rhombohedral Ag₂SnSb₂ (R3̄m) was studied in GGA-PBEsol (remark: without LO-TO splitting), where its top zone-centre optical mode equals 140 cm-1.
monoclinic ordered WS₁.₅Te₀.₅ (Pm) was studied in HSE06+D3(BJ) (remark: without LO-TO splitting), where its top zone-centre optical mode equals 440 cm-1.
Within PET-MAD-S 1.6 (machine-learned potential), monoclinic InSnI₂Br (Cm) is found to have a Voigt–Reuss–Hill shear modulus of 5.05 GPa, a Young's modulus E in the Hill approximation of 12.82 GPa, a max. Γ phonon freq. (computed cell) of 154.5 cm-1, a ΔH_mix relative to InSnI₃ (C2/m) and InSnBr₃ (C2/m) of 5.751 meV atom⁻¹, a Poisson's ratio (Voigt–Reuss–Hill average) of 0.268 and an aggregate compressional wave velocity VP of 1.864 km/s.
Within rVV10, I8BrCl3 (P1) (-1.5% biaxial strain in the (100) plane) (remark: without LO-TO splitting) is found to have a top zone-centre optical mode of 287 cm-1.
trigonal Zn₃SSe₂ (P3m1) was studied in HSE, where its theoretical Eg^dir equals 2.462 eV.
Within r²SCAN, monoclinic YAgS₂ (P2/m) is found to have a static dielectric constant κ of 15.6.
triclinic Ag₂AlAsS₄ (P1) ((001) biaxial strain, ε = +2.4%) was studied in GGA-PBEsol, where its lattice constant a equals 5.145 Å, its cell length b equals 6.107 Å, its c-axis lattice parameter equals 6.382 Å, its mass density equals 4.339 g/cm^3, its ⟨dNN⟩ equals 2.327 Å and its d_min(S–first shell) equals 2.200 Å.
Within PET-OMAD-S (machine-learned potential), tetragonal HfAlS (P4/nmm) (remark: without LO-TO splitting) is found to have a top zone-centre optical mode of 445 cm-1.
Within LDA, trigonal CsHgInI₆ (P312) (remark: doubtful: it includes the strain energy of another functional's geometry) is found to have an E_f of -0.92 eV/atom.
tetragonal ordered Sn₀.₅Ge₀.₄Si₀.₁ (I4̄) was studied in HSE, where its volume equals 28.4 Å³ per atom.
LiScAuAl (F-43m) was studied in LDA (remark: without LO-TO splitting), where its top zone-centre optical mode equals 382 cm-1.
Within MACE-MPA-0 (machine-learned potential), Ba2SbO6 (Fm-3m) is found to have an E_f of -1.70 eV/atom.
rhombohedral K₃SbS₃ (R3m) was studied in HLE17 (remark: doubtful), where its effective mass of electrons equals 1.93 m0.
Within GGA-PBEsol, monoclinic LuNbO₄ (C2/m) is found to have a static dielectric constant κ of 38.7. In experiments on LuNbO4 (C2/c), the static permittivity is 17.4 (ceramic, microwave frequency (GHz)).
ScIn2N3 (Imm2) was studied in GGA-PBEsol (remark: doubtful), where its average electronic part of the relative permittivity equals 7.196 and its orientationally averaged refractive index in the long-wavelength limit equals 2.683.
Within BEEF-vdW, rhombohedral Pb₃CdSe₂Te₂ (R3̄m) is found to have a directional harmonic mean hole mass ⟨1/mh*⟩⁻¹ of 0.359 m0.
Within PET-MAD-S 1.6 (machine-learned potential), cubic B₄SbAs₃ (P4̄3m) is found to have a volume of 14.8 Å³ per atom.
Within r²SCAN, hexagonal TaCuGe (P6₃/mmc) (cell parameters taken from ZrCuGe) (remark: without LO-TO splitting) is found to have a top zone-centre optical mode of 263 cm-1.
Within r²SCAN, tetragonal K₂NbO₃F (I4mm) is found to have a volume of 15.3 Å³ per atom.
δ-WN (P6̄m2) ((101̄0) biaxial strain, ε = +1%) was studied in GGA-PBEsol, where its D(E) averaged from about 0.2 eV below to about 0.2 eV above EF equals 0.508 states/eV per atom, its average Fermi velocity equals 7.192 10⁵ m/s, its strain-induced change in total energy equals 5.254 meV atom⁻¹ and its average in-plane stress (tensile positive) equals 8.112 GPa.
Within GGA-PBEsol, rhombohedral In₂Ga₅As₇ (R3m) is found to have a c44 of 32.04 GPa, a Poisson's ratio (Voigt–Reuss–Hill average) of 0.262, an empirically estimated Vickers hardness of 5.434 GPa, an aggregate compressional wave velocity VP of 4.545 km/s, a transverse acoustic velocity vT in polycrystalline form of 2.581 km/s and a Debye temperature from elastic constants of 295.3 K.
triclinic CaGe₂O₅ (ε_biax = +2% in the (100) plane, all other strains zero) was studied in PET-OMat-S (machine-learned potential), where its lowest optical phonon frequency at Γ (imaginary shown as negative) equals 83.49 cm-1.
LN-type ZnSnO₃ (+3% uniaxial strain parallel to [11̄00]) was studied in PET-MAD-S 1.6 (machine-learned potential), where its volume equals 11.4 Å³ per atom.
Within GGA-PBEsol, Rb2BaThTe4 (P2/m) is found to have a lowest optical phonon frequency at Γ (imaginary shown as negative) of 39.11 cm-1, an average electronic part of the relative permittivity of 5.857 and an orientationally averaged refractive index in the long-wavelength limit of 2.420.